Task: estimate the RPBE result for P diffusion along the Σ3 (111)[1-10] symmetric tilt grain boundary in fcc Rh (remark: the same calculation in r2SCAN missed its lab check).
Answer: Em of the P–vacancy complex on Rh sites, ∥ [1-10] 0.61 eV, Em of the P–vacancy complex on Rh sites, ∥ [11-2] 0.61 eV, migration energy of the P interstitial or interstitialcy along [1-10] 1.40 eV and migration energy of the P interstitial or interstitialcy along [11-2] 1.40 eV